Computed values

With r2SCAN, we obtain for the CaZrTeO6 (0001) surface (P-31c) (a half-occupied layer of Ca termination above 3 O) a displacement of surface calcium atoms away from the middle of the slab of -0.62 angstrom.
With r2SCAN+rVV10, we obtain for the (001) surface of K2SnSe3 (P-1) (ending in Se over K) a displacement of surface selenium atoms away from the middle of the slab of 0.02 angstrom.
With r2SCAN+rVV10, we obtain for the Nb2PdSe2S4 (20-1) surface (C2/m) (S termination above Se) a displacement of surface sulfur atoms away from the middle of the slab of 0.02 angstrom.
With r2SCAN+U, we obtain for the (10-2) facet of angelellite (Fe4O3(AsO4)2) (O termination above O and O) a displacement of surface oxygen atoms away from the middle of the slab of -0.23 angstrom.